Calculated properties

Ca3Ga2N4 in C2/c by r2SCAN+rVV10 → conduction-band density of states effective mass 0.28 m_0, electron effective mass in the lightest direction 0.25 m_0, heaviest principal electron mass 0.36 m_0, splitting between the lowest and next conduction bands at the conduction band minimum 0.30 eV, density of states effective mass of holes mdh 0.93 m_0, lowest hole effective mass in any crystal direction 0.38 m_0